We ran r2SCAN+U on LiSr3FeO6 [R-3c] and found that its magnetization M is 0.00 μ_B/atom.